First-principles data

GeSi6Sn [Cm], Cm ordering, 67% unlike pairs by DFT (LDA) -> energy relative to the ordered P-42m structure -4.987 meV atom⁻¹